Computed values

Ti₂Ge₅C₇ (R3m), +2.4% biaxial strain in (0001), no Poisson relaxation | HSE06 | calculated smallest valence-to-conduction band gap at the same k-point: 2.409 eV
Bi₃Mg₄K (R3̄m) | PBEsol | lowest zone-centre optic mode frequency (negative when imaginary): 36.42 cm-1
InAlBSb3 (Cm) | PET-MAD-S 1.6 (machine-learned potential) | bulk elastic modulus: 58 GPa
In₄NPAs₂ (P3m1), +1.5% biaxial strain parallel to (101̄0) | GFN1-xTB (tight binding) | strain energy: 3.095 meV atom⁻¹ | average in-plane stress (tensile positive): 1.274 GPa